Calculated properties

DFT (PBEsol) run on AgAl3As2Se2 (space group P-4m2) finished: hole mass (harmonic mean over directions) = 0.302 m_e, shear modulus (Hill average) = 25.74 GPa, Young's modulus (Hill average) = 68.40 GPa, elastic constant C11 = 111.9 GPa, elastic constant C12 = 32.63 GPa
DFT (PBEsol) run on Li4SSe (space group R-3m) (remark: without LO-TO splitting) finished: highest zone-center phonon frequency = 408 cm⁻¹
HSE06 hybrid DFT run on CZSiS (space group Pmn21), (001) in-plane biaxial strain of +0.75% finished: calculated smallest direct gap = 2.628 eV [experiment: unstrained Cu2ZnSiS4 (wurtz-stannite, Pmn21): smallest direct gap = 3.32 eV (300 K)]
GFN1-xTB (tight binding) run on lead diselenide (space group I4/mcm), uniaxially strained by -1.5% along [100] finished: energy relative to the unstrained cell = 1.463 meV/atom, uniaxial stress, positive in tension = -1.319 GPa
r2SCAN meta-GGA run on BaInGeH (space group P3m1) finished: formation energy = -0.57 eV per atom
r2SCAN meta-GGA run on MgSc2Zn (space group P4mm) finished: formation energy = -0.15 eV per atom
DFT-LDA run on Li3Ga (space group Fm-3m), biaxially strained by -3.6% in the (110) plane, cell otherwise fixed (remark: without LO-TO splitting) finished: highest zone-center phonon frequency = 477 cm⁻¹
SG4 run on Ta3Pt4Cu (space group Pmmm) finished: density of states within about 0.2 eV of the Fermi level = 0.573 states/eV per atom